First-principles data

* hydroxylated α-Al2O3(1-102), with 4.1 terminal OH and 4.1 bridging OH per nm², surface Al atom (bonded to 5 O, and to C of the adsorbate; 1.6 Å below the adsorbate-free surface's top heavy atom) beside reacted AlMe3 (split into C2H6Al (on Al and O) and CH3 (on Al)), coverage 0.82 per nm²: HSE06 ΔSCF on r²SCAN+rVV10 geometries (remark: its lab check passed, but had no case like this; its calibration, in a metal, may not carry over; other products may be lower) Al 2p3/2 BE (vs. E_vac of the adsorbate-free surface, one-point calibration to experiment) 79.24 eV